a-InGaZnO₄ (cooling rate 3 K/ps), In atom (neighbours O at 2.12, 2.13, 2.13, 2.16 and 2.23 Å; nearest metal Ga at 3.11 Å; 5.22 Å from the defect) at an O vacancy (charge +1; the missing O was bonded to 1 In, 1 Ga and 1 Zn; nearest metals In at 2.0 Å, Zn at 2.0 Å, Ga at 2.6 Å, Ga at 3.2 Å and In at 3.8 Å); LAK on r2SCAN geometries (remark: a learned potential made the glass; it may ionize in a larger cell; this form is never the stable one in HSE06); s-channel spin population in the atom's projector augmented-wave sphere: 0.003 electrons; p spin population ρ_p inside the atom's PAW sphere: 0.001 electrons; l = 2 spin population in the atom's PAW augmentation sphere: 0.000 electrons
amorphous In-Ga-Zn-O (In:Ga:Zn = 1:3:2), O atom (neighbours Ga at 1.90 Å (which has 3 O), Ga at 2.14 Å (5 O), In at 2.20 Å (5 O), In at 2.21 Å (5 O); 2.29 Å from the defect) at an O vacancy (charge +1; the missing O was bonded to 1 In, 1 Ga and 2 Zn; nearest metals Ga at 1.6 Å, Zn at 1.9 Å, Zn at 2.3 Å, In at 2.7 Å and Ga at 3.5 Å); LAK on r2SCAN geometries (remark: a learned potential made the glass; this form is never the stable one in HSE06); s-channel spin population in the atom's projector augmented-wave sphere: 0.005 electrons; p spin population ρ_p inside the atom's PAW sphere: 0.052 electrons